BEEF-vdW on rescaled rev-vdW-DF2 geometries predicts that outward diffusion of B at the ferromagnetic Ni(100) surface (1.8 B atoms/nm², from its most stable site up to 2.15 Å deep to that on the surface) (remark: not checked against measurements; a host atom moved far off its site) has an Ea (overall, without ZPE) of 0.57 eV. rev-vdW-DF2//r2SCAN+rVV10 predicts that the reaction H(g) + SiH3* → SiH2* + H2(g) (abstraction by a radical) at a surface C atom on otherwise H-covered C(001)-2×1 (diamond) (co-adsorbed H on an adjacent C, slab supercell with 1.01 nm² surface area per side) (remark: r2SCAN+rVV10 missed its lab check on barriers; no saddle was found) has an overall kinetic barrier for reaction and desorption (largest cumulative climb between any state and a later one) of 0.05 eV. r2SCAN+rVV10 on rescaled rev-vdW-DF2 geometries predicts that inward diffusion of H at the Mo/Si-terminated tetragonal MoSi2(110) surface (the most weakly bound atom of an adsorbed layer of 9.3 H atoms/nm² (5 per cell), with the others left on the surface, from its most stable site on the surface to that up to 2.15 Å deep) (remark: not checked against measurements; metastable, as a structure with two adatoms bonded lies lower) has an Ea (overall, without ZPE) of 1.40 eV. HSE06-D3(BJ)//r2SCAN+rVV10 gives the reaction CH3(g) + H* → CH4(g) (abstraction by a radical) at a surface In atom on H-terminated InN(0001) (H adatoms at 0.75 per surface atom, 1.30 nm² cell) (remark: r2SCAN+rVV10 missed its lab check on barriers; its electronic state is in doubt; no saddle was found) an overall kinetic barrier for reaction and desorption (largest cumulative climb between any state and a later one) of 0.34 eV. RPBE//r2SCAN+rVV10 predicts that the ligand transfer F* + HCl → Cl* + HF, which hands Cl to the added Zn atom (originally bonded to 5 F) on ZnF2(110) with one added ZnF2 unit (1.65 nm² cell) (remark: r2SCAN+rVV10 missed its lab check on barriers; a more strongly bound state lies off this path; the product has a lower form) has an overall barrier height with desorption, max(Ej − Ei) for state j after state i of 0.16 eV. ωB97M-V//r2SCAN+rVV10 predicts that the ligand transfer F* + Al(CH3)3 → CH3* + AlF(CH3)2, which hands CH3 to a top Zr atom (originally bonded to 6 F) on (-111)-oriented β-ZrF4 surface (1.80 nm^2 surface supercell) (remark: r2SCAN+rVV10 missed its lab check on barriers; a higher saddle may lie on the way; a lower path may exist; a more strongly bound state lies off this path) has an overall barrier height with desorption, max(Ej − Ei) for state j after state i of 1.53 eV. BEEF-vdW on rescaled rev-vdW-DF2 geometries gives near-surface diffusion of B deeper into Si/Ti-terminated TiSi(210) (axes b < c < a, 1.0 B atoms/nm², from its most stable site up to 2.15 Å deep to that 2.15 to 4.3 Å deep) (remark: not checked against measurements; run without spin, though it may be magnetic; a host atom moved far off its site) an Ea (overall, without ZPE) of 2.87 eV. HSE06-D3(BJ)//r2SCAN+rVV10 predicts that the ligand transfer F* + B(CH3)3 → CH3* + BF(CH3)2, which hands CH3 to a top Mg atom (originally bonded to 5 F) on MgF2(110) (1.58 nm^2 surface supercell) (remark: r2SCAN+rVV10 missed its lab check on barriers; a lower path may exist; the product has a lower form) has an overall barrier height with desorption, max(Ej − Ei) for state j after state i of 3.13 eV. r2SCAN+rVV10 gives the reaction O-H* + CoCp(CO)2 → O-Co(CO)2* + CpH (first ligand exchange) on hydroxylated (-111) surface of monoclinic HfO2, bearing 2.3 terminal and 2.3 bridging OH groups per square nanometre (periodic surface cell, 1.31 nm²) (remark: this method missed its lab check on barriers; a spin crossing wasn't calculated; the barrier may be largely the molecule's release from another site) an overall kinetic barrier for reaction and desorption (largest cumulative climb between any state and a later one) of 1.71 eV. BEEF-vdW on rescaled rev-vdW-DF2 geometries gives in-diffusion of H at Si/Ti-terminated C54-TiSi2(131) (axes a < b < c, 1.4 H atoms/nm², from its most stable site up to 2.15 Å deep to that 2.15 to 4.3 Å deep) (remark: not checked against measurements) an Ea (overall, without ZPE) of 0.39 eV. ωB97M-V//r2SCAN+rVV10 predicts that the ligand transfer F* + Al(CH3)3 → CH3* + AlF(CH3)2, which hands CH3 to a top Hf atom (originally bonded to 6 F; already with 1 CH3 in place of as many F) on HfF4(100) (1.52 nm² cell) (remark: r2SCAN+rVV10 missed its lab check on barriers; a higher saddle may lie on the way; a lower path may exist; a more strongly bound state lies off this path; the product has a lower form; the saddle may be that of another motion) has an overall barrier height with desorption, max(Ej − Ei) for state j after state i of 2.23 eV. RPBE//r2SCAN+rVV10 gives the reaction O-H* + MgCp2 → O-Mg(C5H5)* + CpH (first ligand exchange) on hydroxylated anatase TiO2(001), with 4.7 terminal OH per nm² (1.28 nm² cell) (remark: r2SCAN+rVV10 missed its lab check on barriers; the path ends above the lowest product, and the step's own rise may be far lower) an overall kinetic barrier for reaction and desorption (largest cumulative climb between any state and a later one) of 0.77 eV.